{"compound": "reaction Mo(C6H6)2(g) + 6 O2(g) → Mo(s) + C6H6(g) + 6 CO2(g) + 3 H2(g)", "method": "ωB97M(2) with measured sublimation enthalpies", "remark": "the same calculation in ωB97M-V missed its lab check", "heat of reaction at 298 K (ΔH) [eV]": -26.18}
{"compound": "reaction 1/2 [RuF5]2(g) + 5/6 B2H6(g) → Ru(s) + 5/3 BF3(g) + 5/2 H2(g)", "method": "ωB97M-V with measured sublimation enthalpies", "remark": "this method missed its lab check", "heat of reaction at 298 K (ΔH) [eV]": -10.47}